Simulation summary

1. β-Si₃N₄(0001) (6.0 OH/nm², 6.0 NH/nm²), surface O atom (bonded to Si, and to B of the adsorbate; accepting an H bond from N; level with the adsorbate-free surface's top heavy atom) beside intact adsorbed BF3, adsorbed at an areal density of 0.67/nm²: r²SCAN+rVV10 (remark: the surface is metastable, as it has a lower form; a bond of the surface opens) bond length O-Si 1.60 Å, bond length O-B (to the adsorbate) 1.49 Å, hydrogen-bond length from H to its acceptor (accepted from N) 1.70 Å